| crystal | space group | theory | result |
|---|---|---|---|
| ZrMoGe | P-62m | r2SCAN meta-GGA | cell volume per atom 17.5 Å3/atom |
| La2BiTe3 | P-4m2 | r²SCAN+rVV10 | crystal density 7.47 g/cm3; energy relative to the most stable decomposition products 18 meV/atom; cohesive energy (E_coh) 4.61 eV/atom; density of states at the Fermi level 0.16 per eV per atom |
| ordered Hf0.5Ti0.5N | R-3m | DFT (PBEsol) | crystal density 10.15 g/cm3; energy relative to the most stable decomposition products 37 meV/atom; density of states at the Fermi level 0.39 per eV per atom |
| Mo2CS2 | R-3m | r²SCAN+rVV10 | magnetic moment 0.00 Bohr magnetons per atom |